Simulation summary

Q: What does GGA-PBEsol give for Nb$_{11}$Ta (Cmmm) (external pressure of 9 GPa)?
A: The mean density of states in a window of roughly ±0.4 eV centred on E$_{F}$ is 1.327 states/eV per atom.

Q: What does r2SCAN+D3(BJ) give for ReW$_{2}$S$_{6}$ (Cm)?
A: The heat of formation is -0.77 eV/atom.

Task: estimate the HSE06 result for Y$_{2}$Zn$_{2}$In (P4/mbm) (remark: doubtful).
Answer: mean density of states in a window of roughly ±0.2 eV centred on E$_{F}$ 0.519 states/eV per atom

Task: estimate the PBEsol+DMFT result for ZnRhTe (F$\bar{4}$3m).
Answer: maximum PM-phase persistent d-shell moment 0.050 Bohr magnetons, largest instantaneous d-shell magnetic moment 1.064 Bohr magnetons and quasiparticle mass renormalisation 1.078

Task: estimate the GGA-PBEsol result for TaTi$_{2}$C$_{2}$ (P6$_{3}$/mmc).
Answer: heat of formation -0.69 eV/atom

Q: What does GGA-PBEsol give for Ag$_{2}$Al$_{5}$ (C2/m)?
A: The θ$_{D}$ from the mean sound velocity is 310.3 K.

Q: What does r²SCAN give for Hf$_{4}$InC$_{2}$Bi (P$\bar{6}$m2) (lattice fixed to that of Hf$_{4}$InC$_{2}$Sb)?
A: The 589 nm reflectivity is 48.98 %, the index of refraction at 589 nm is 2.642, the Im(ñ) at 589 nm is 2.729, the index of refraction at 193 nm is 1.714 and the Im(ñ) at 193 nm is 2.219.

Q: What does GGA-PBE give for La$_{2}$Fe$_{17}$B$_{3}$ (R$\bar{3}$m)?
A: The net magnetic moment μ is 1.58 μ_B/atom.